Simulation summary

With ωB97M-V/C-PCM//B3LYP-D4, we obtain for the aqueous-phase oxidation of Cd(OH)(H2O)2-SH (a model cluster for CdS) with H2O2 at the Cd-S bond (3 further explicit waters, etchant at 1 mol/L, multistep oxidation) (remark: this method missed its lab check; probably too high, as this functional overestimates saddles with a long O-O bond; includes the metal's uptake of water; the metal may hold too few waters) a ΔG(isolated reactants → TS2) at 25 °C (S-O formation, Cd-S and O-O cleavage and H transfer in TS2) of 112.0 kJ/mol.
With RPBE//rev-vdW-DF2, we obtain for H2* → 2 H* on Me-amd-precovered Rh(111) (2.5 Me-amd nm⁻²) (1.57 nm² cell, Me-amd: N,N'-dimethylacetamidinate) (remark: it may split as it lands) an activation energy from the adsorbed reactant of 0.02 eV.